First-principles data

## Ag2CoSnS4 in I-4, +0.5% biaxial strain in the (001) plane
r²SCAN results
magnetization M: 0.00 μ_B/atom

## Ti₃VS₆Se₂ in P3m1
rVV10 results
magnetization M: 0.07 μ_B/atom